DFT results

Task: estimate the SG4 result for rhombohedral Nb2Sr3O8 (space group R-3m, no. 166).
Answer: CBM effective mass 0.44 mₑ

Task: estimate the BEEF-vdW result for tetragonal W7Nb (space group P4/mmm, no. 123).
Answer: mean atomic volume 16.4 A^3/atom

Q: What does MACE-MPA-0 (machine-learned potential) give for tetragonal SnCs2Cl4I2 (space group I4/mmm, no. 139)?
A: The isotropic shear modulus μ (Hill approximation) is 4.65 GPa, the Hill Young's modulus EH is 11.70 GPa, the C11 is 16.09 GPa, the C12 is 5.09 GPa, the C13 is 5.16 GPa and the C33 is 10.64 GPa.

Q: What does DFT-PBEsol give for tetragonal Ru5MnSi4 (space group P4/mmm, no. 123) (remark: not the ground state)?
A: The lowest ω_opt(Γ) (< 0 if imaginary) is 53.68 cm⁻¹.

Q: What does PBEsol+D3(BJ) give for tetragonal ordered GaAs0.875Sb0.125 (space group I-42m, no. 121) (remark: doubtful: it includes the strain energy of another functional's geometry)?
A: The formation enthalpy is -0.23 eV per atom.

Task: estimate the rSCAN result for monoclinic YAsO4 (space group P21/c, no. 14).
Answer: CBM effective mass 0.49 mₑ

Q: What does DFT-PBEsol give for orthorhombic Al8Ni2PtIrW4 (space group Fmm2, no. 42)?
A: The DOS within ~0.4 eV of EF is 0.488 states/eV per atom.

Task: estimate the LAK result for rock-salt CoO (space group Fm-3m) (-0.8% biaxial strain in the (110) plane) (remark: not the ground state).
Answer: magnetic moment per atom 1.50 Bohr magnetons per atom

Q: What does DFT (r2SCAN) give for Ag2CuIn2 (space group I4/mmm)?
A: The formation enthalpy is 0.08 eV per atom.

Q: What does DFT (r2SCAN) give for monoclinic VMgO2 (space group C2/m, no. 12)?
A: The magnetic moment per atom is 0.00 Bohr magnetons per atom.

Q: What does DFT (LDA) give for rhombohedral RhPbF6 (space group R-3m, no. 166) (remark: doubtful: the smearing may have much effect on the result)?
A: The magnetic moment per atom is 0.10 Bohr magnetons per atom.

Q: What does DFT (r2SCAN) give for tetragonal CuTiHf (space group P4/nmm, no. 129) (ε_biax = +1.5% in the (110) plane)?
A: The mean atomic volume is 17.1 A^3/atom.

Task: estimate the rSCAN result for cubic Al2Sc (space group Fd-3m, no. 227) (lattice fixed to that of TmAl2) (remark: doubtful).
Answer: DOS within ~0.2 eV of EF 0.605 states/eV per atom

Task: estimate the HSE06+D3 result for rhombohedral Bi3SbSeTe5 (space group R3m, no. 160) (ε_biax = +2% in the (0001) plane).
Answer: mean atomic volume 33.5 A^3/atom

Task: estimate the SevenNet-0 (machine-learned potential) result for tetragonal Cs2N3Cl (space group P4/mbm, no. 127).
Answer: mean atomic volume 27.9 A^3/atom

Task: estimate the hybrid DFT (HSE06) result for UCo4Sn (space group F-43m) (+1.5% uniaxial strain along [111], other dimensions held).
Answer: DOS within ~0.2 eV of EF 0.537 states/eV per atom, strain energy per atom 2.979 meV/atom and uniaxial stress (tension positive) 4.669 GPa

Q: What does DFT (r2SCAN) give for trigonal Au2Mg2Ca3P4 (space group P-3m1, no. 164) (+3.6% shear, axes [0001] and [1-100])?
A: The strain energy per atom is 3.178 meV/atom and the shear stress is 1.336 GPa.

Task: estimate the vdW-DF-cx result for CsSnBiBr6 (space group P312).
Answer: CBM effective mass 0.72 mₑ

Q: What does MACE-MPA-0 (machine-learned potential) give for orthorhombic MoSi3C4 (space group Pmm2, no. 25) (Pmm2 ordering)?
A: The mean atomic volume is 11.1 A^3/atom.

Task: estimate the DFT (LDA) result for trigonal ZrIn2Cl6 (space group P-31m, no. 162) (P = 4.5 GPa).
Answer: mean atomic volume 23.9 A^3/atom

Q: What does SevenNet-l3i5+D3(BJ) (machine-learned potential) give for monoclinic C6H3F3 (space group C2/c, no. 15) (P = 6 GPa) (remark: doubtful: it relaxed to a cell whose proportions differ from the given one's by over 8%)?
A: The lowest ω_opt(Γ) (< 0 if imaginary) is -34.26 cm⁻¹.

Task: estimate the DFT-PBEsol result for orthorhombic AlInPAs (space group Pmm2, no. 25) (P = 3 GPa) (remark: doubtful).
Answer: mean high-frequency relative permittivity 10.29 and directionally averaged long-wavelength refractive index 3.208

Task: estimate the HISS result for rhombohedral WSnS3Se (space group R3m, no. 160).
Answer: calculated minimum vertical band gap 1.550 eV

Task: estimate the rev-vdW-DF2 result for monoclinic TiHfS3Se (space group Pm, no. 6) (ε_biax = +0.5% in the (100) plane).
Answer: mean atomic volume 21.3 A^3/atom